| formula | space group | system | functional | remark | result | experiment |
|---|---|---|---|---|---|---|
| Ta-Mo-Co compound Ta₂MoCo | Fm-3m | - | LDA | - | density of states within about 0.4 eV of the Fermi level 0.836 states/eV per atom; spin polarisation near the Fermi level 14.16 %; largest spin moment on one atom 0.673 μB | - |
| iron nickel boride (FeNiB₂) | Pmc2₁ | - | PBE | - | density of states within about 0.4 eV of the Fermi level 0.410 states/eV per atom | - |
| NbSSe | Cm | - | r²SCAN | doubtful | density of states within about 0.4 eV of the Fermi level 0.596 states/eV per atom | - |
| Ti₂Nb₂Si₃Pd | Pmmm | - | optB86b-vdW | - | density of states within about 0.4 eV of the Fermi level 0.664 states/eV per atom | - |
| manganese monoantimonide (MnSb) | P6₃/mmc | - | r²SCAN | - | density of states within about 0.4 eV of the Fermi level 0.426 states/eV per atom; spin polarisation near the Fermi level 4.66 %; largest spin moment on one atom 3.367 μB | ordered moment 3.3 μB (NiAs type, powder, for Mn, 293 K, magnetic form factor extrapolated to zero scattering vector, neutron diffraction) |
| Ti₄P₂IBr | P-6m2 | (1+1) SL | PW91 | - | density of states within about 0.4 eV of the Fermi level 0.623 states/eV per atom | - |
| Zr-Ti compound ZrTi | P-3m1 | (2+2) SL | PBEsol | - | density of states within about 0.4 eV of the Fermi level 1.193 states/eV per atom | - |
| Hf-Zr-V compound HfZrV₄ | Pmma | (2+2) SL | SCAN | - | density of states within about 0.4 eV of the Fermi level 1.730 states/eV per atom | - |
| TaVC2 | P-6m2 | - | PBE | - | density of states within about 0.4 eV of the Fermi level 0.751 states/eV per atom; spin polarisation near the Fermi level 2.88 %; largest spin moment on one atom 0.543 μB | - |
| Fe-Co-Pd compound FeCoPd | P3m1 | - | r²SCAN | - | density of states within about 0.4 eV of the Fermi level 0.874 states/eV per atom; spin polarisation near the Fermi level -68.68 %; largest spin moment on one atom 3.030 μB | - |
| Pb₂CSn | P3m1 | - | PBE | - | density of states within about 0.4 eV of the Fermi level 0.477 states/eV per atom | - |
| Sn-Mo-Ni compound SnMoNi₆ | Pmm2 | (1+1) SL | PBE | - | density of states within about 0.4 eV of the Fermi level 0.838 states/eV per atom | - |